First-principles data

intermetallic Zr₂V₂W₃ (R3̄m) by DFT-PBEsol -> intrinsic resistivity at 300 K 37.3 μΩ cm
Xe (P6₃/mmc) by DFT (LDA) -> softest optical mode frequency at q = 0 (negative if unstable) 24.10 1/cm